When cubic BaTiO3 (space group Pm-3m) is calculated with r²SCAN, the ΔEf is -3.40 eV per atom. Experimentally, BaTiO3 (P4mm) has a formation enthalpy of -1659.8 kJ/mol (298 K).
We ran r²SCAN on the Ir-Sn compound Ir₅Sn₇ (space group I4mm, no. 107) and found that its ΔEf is -0.27 eV per atom.
When the radium calcium titanium oxide RaCa₃Ti₄O₁₂ (space group P4/mmm, no. 123) is calculated with r2SCANh, the ΔEf is -3.37 eV per atom.
We ran r2SCAN+rVV10 on the barium cobalt phosphide BaCo₂P₂ (space group I4/mmm, no. 139) and found that its ΔEf is -0.87 eV per atom.